PBEsol on HSE06 geometries gives the zinc-nitrogen pair (Zn_In–N_O) in bixbyite In₂O₃ (charge -1, spin 1/2, on the In site with 6 O at a mean 2.19 Å, about C1 symmetry, nucleus: In with 5 O at 2.15 to 2.28 Å and 1 N at 2.16 Å, 2.16 Å from the atom with the most spin) a quadrupolar coupling constant CQ of ¹¹⁵In of -116 MHz and a site spin magnetisation (Voronoi-cell integration) of -0.004 electrons.